{"compound": "silanol-terminated SiO2 (α-cristobalite, (101) face) with 4.9 single ≡Si–OH sites per nm²", "system": "surface O atom (bonded to Si, and to Hf of the adsorbate; 0.3 Å below the adsorbate-free surface's top heavy atom) beside the adsorbed product of the step Hf-O-H* + LaCp3 → Hf-O-La(C5H5)2* + CpH (earlier: HfCl4 binds at O-H and loses Cl as HCl, then H2O replaces the grafted group's Cl with OH, releasing HCl (three times)), coverage 0.61 per nm²", "method": "PBEsol ΔSCF on r2SCAN+rVV10 geometries", "remark": "its lab check passed, but had no case like this; the product may have lower forms", "O 1s core ionization energy (relative to the vacuum level of the surface with no adsorbate, calibrated using one experimental peak) [eV]": 537.17, "ΔE_B(O 1s) relative to the substrate line [eV]": -0.77}
{"compound": "hydroxyl-covered (0001) face of alpha-Al2O3 bearing 15.3 bridged OH groups per square nanometre", "system": "surface O atom (bonded to H and 2 Al, and to Ga of the adsorbate; donating 2 H bonds to O; 0.1 Å above the adsorbate-free surface's top heavy atom) beside intact adsorbed GaEt3, coverage 0.73 per nm²", "method": "HSE06 ΔSCF on r2SCAN+rVV10 geometries", "remark": "its lab check passed, but had no case like this", "O 1s core ionization energy (relative to the vacuum level of the surface with no adsorbate, calibrated using one experimental peak) [eV]": 535.90, "ΔE_B(O 1s) relative to the substrate line [eV]": 1.74}
{"compound": "monoclinic HfO2(-111) hydroxylated to 2.3 bridged and 2.3 terminal OH groups/nm²", "system": "surface O atom (bonded to 2 Hf, and to Ti of the adsorbate; 0.6 Å below the adsorbate-free surface's top heavy atom) beside intact adsorbed TiCl4, coverage 0.76 per nm²", "method": "HSE06 ΔSCF on r2SCAN+rVV10 geometries", "remark": "its lab check passed, but had no case like this; a bond of the surface opens", "O 1s core ionization energy (relative to the vacuum level of the surface with no adsorbate, calibrated using one experimental peak) [eV]": 536.11, "ΔE_B(O 1s) relative to the substrate line [eV]": 0.92}